First-principles data

BaSn3O4 (P-62c, hexagonal)
functional: DFT-r2SCAN
in-plane (ab) hole effective mass: 1.1 m_e
effective hole mass along the crystallographic c axis: 1.2 m_e

SrCoRhO6 (P1, triclinic)
functional: r²SCAN+U
hole effective mass along a direction 22° from [10−1]: 4.8 m_e
effective mass of holes at 24° to the b-axis: 6.2 m_e
hole effective mass along a direction 5° from [1−11]: 7.8 m_e

TlAlGeS3 (P21/m)
functional: DFT-r2SCAN
hole effective mass along the b axis: 0.39 m_e
m_h* (7° from a): 0.40 m_e
m_h* (7° from c*): 2.3 m_e

Cs3Te2OF10 (I4/mmm, tetragonal)
functional: DFT-r2SCAN
in-plane (ab) hole effective mass: 24 m_e
effective hole mass along the crystallographic c axis: 3.2 m_e

Na2HBO2 (Cmcm)
functional: DFT-r2SCAN
hole effective mass along the b axis: 6.6 m_e
effective hole mass along the crystallographic c axis: 8.6 m_e
hole effective mass along the a axis: 23 m_e

Na3PO3Se (R3c, rhombohedral)
functional: DFT-r2SCAN
in-plane (ab) hole effective mass: 15 m_e
effective hole mass along the crystallographic c axis: 2.3 m_e

CdZn2PBr3 (Pm, monoclinic)
functional: r²SCAN+rVV10
hole effective mass along the b axis: 0.19 m_e
m_h at 5° to [001]: 2.9 m_e
hole eff. mass (5° from bc-plane normal): 3.5 m_e

Ga2AlN3 (Imm2, orthorhombic)
functional: DFT-r2SCAN
hole effective mass along the a axis: 0.59 m_e
effective hole mass along the crystallographic c axis: 1.2 m_e
hole effective mass along the b axis: 2.3 m_e

Al(SO4)(OH)·3H2O (P-1, triclinic)
functional: r²SCAN+rVV10
hole effective mass along a direction 20° from [101]: 14 m_e
hole effective mass along a direction 2° from [11−1]: 20 m_e
hole effective mass along a direction 13° from [1−1−1]: 46 m_e

TlAgCoBr4 (I-4, tetragonal)
functional: r²SCAN+U+rVV10
in-plane (ab) hole effective mass: 2.2 m_e
effective hole mass along the crystallographic c axis: 9.1 m_e

sodium scandium diphosphate (NaScP2O7) (P21/c, monoclinic)
functional: DFT-r2SCAN
hole effective mass along the b axis: 2.4 m_e
m_h* (11° from a): 3.8 m_e
m_h* (11° from c*): 8.9 m_e

CsLiThS3 (Cmcm, orthorhombic)
functional: r²SCAN+rVV10
hole effective mass along the a axis: 1.4 m_e
hole effective mass along the b axis: 2.4 m_e
effective hole mass along the crystallographic c axis: 2.7 m_e

CsKPbBr4 (I4mm, tetragonal)
functional: r²SCAN+rVV10
in-plane (ab) hole effective mass: 0.25 m_e

KSi2N3 (Cmc21, orthorhombic)
functional: DFT-r2SCAN
hole effective mass along the a axis: 0.54 m_e
hole effective mass along the b axis: 1.6 m_e
effective hole mass along the crystallographic c axis: 2.5 m_e

Sr2CuReN4 (P21/m, monoclinic)
functional: DFT-r2SCAN
hole effective mass along a direction 2° from [101]: 1.4 m_e
hole effective mass along the b axis: 3.2 m_e
hole effective mass along a direction 10° from [10−1]: 40 m_e

BiPaSe4 (P2/m)
functional: r²SCAN+rVV10
m_h* (4° from c*): 0.29 m_e
hole effective mass along the b axis: 2.0 m_e
m_h* (4° from a): 2.5 m_e